Simulation summary

With HSE06 hybrid DFT, we obtain for a C atom (bonded to 3 Si at 1.80 Å; 0.0 Å from the defect's centre; 0.7 Å into the 4H-SiC from the interface at the C face (000-1) of 4H-SiC) at a C dangling bond (backed by three Si) (charge -1; 0.7 Å into the 4H-SiC from the interface at the C face (000-1) of 4H-SiC) in a stack of SiO2 on the polar faces of 4H-SiC (model 3) (remark: one small model of the interface) an intrinsic-atomic-orbital (IAO) charge of C (ground state) of -1.19 e.